Within DFT-PBEsol, TaNb3N4 (tantalum niobium nitride) (Pmm2, No. 25) (remark: doubtful: it includes the strain energy of another functional's geometry) is found to have a formation energy of -1.37 eV per atom.
Within DFT-PBE, SnSi3Ge4 (I-42m, No. 121) (remark: doubtful: it includes the strain energy of another functional's geometry) is found to have a formation energy of 0.06 eV per atom.
Hg2ZnS2Se (P3m1, No. 156) was studied in PET-OMat-S (machine-learned potential), where its formation energy equals -0.33 eV per atom.
NaLiNb2Br12 (sodium lithium niobium bromide) (Pc, No. 7) was studied in MACE-MPA-0+D3(BJ) (machine-learned potential), where its formation energy equals -1.32 eV per atom.